Compound & Symmetry & System & Functional & Result \\
\hline
Ba2As & No. 225 & neutral arsenic vacancy, calculated in a cell of 24 atoms & DFT (LDA) & electronic DOS in a window of about ±0.4 eV centered on the Fermi energy 0.944 states/eV per atom \\
TiNbMoCo & F-43m & neutral Nb-on-Co antisite, 32-atom cell & DFT-PBEsol & electronic DOS in a window of about ±0.4 eV centered on the Fermi energy 0.736 states/eV per atom; total magnetic moment per cell 0.000 Bohr magnetons; maximum local spin moment 0.000 Bohr magnetons \\
Ru4YLa & No. 216 & neutral yttrium vacancy, calculated in a cell of 24 atoms & r2SCAN+SOC & electronic DOS in a window of about ±0.4 eV centered on the Fermi energy 1.207 states/eV per atom \\
Pt2Sn3 & P63/mmc & - & DFT (LDA) & electronic DOS in a window of about ±0.4 eV centered on the Fermi energy 0.343 states/eV per atom \\
YNi4Cu8 & C2/m & neutral Ni-on-Cu antisite (14-fold site), 26-atom cell & r2SCAN+rVV10 & electronic DOS in a window of about ±0.4 eV centered on the Fermi energy 0.631 states/eV per atom \\
NbTa5C6 & No. 164 & - & DFT-PBEsol & electronic DOS in a window of about ±0.4 eV centered on the Fermi energy 0.300 states/eV per atom \\
hexagonal SnNi3 & - & beryllium incorporated on the tin sublattice, 1 out of 6 & DFT-PBEsol & electronic DOS in a window of about ±0.4 eV centered on the Fermi energy 0.993 states/eV per atom \\
SnGeTe3 & No. 162 & - & r2SCAN+rVV10 & electronic DOS in a window of about ±0.4 eV centered on the Fermi energy 0.325 states/eV per atom \\
TaZrSe4 & No. 164 & sulfur incorporated on the selenium sublattice (next to 3 Ta), 1 out of 16 & r2SCAN+D3(BJ) & electronic DOS in a window of about ±0.4 eV centered on the Fermi energy 0.355 states/eV per atom \\
Zr2Te & No. 12 & neutral zirconium on the tellurium site (site 2 of 2), calculated in a cell of 36 atoms & DFT-r2SCAN & electronic DOS in a window of about ±0.4 eV centered on the Fermi energy 0.817 states/eV per atom \\
LaRuGe & P4/nmm & neutral Ru vacancy, 24-atom cell & DFT-HSE06 & electronic DOS in a window of about ±0.4 eV centered on the Fermi energy 0.593 states/eV per atom \\
Nb5Te4 & I4/m & - & vdW-DF2 & electronic DOS in a window of about ±0.4 eV centered on the Fermi energy 0.653 states/eV per atom \\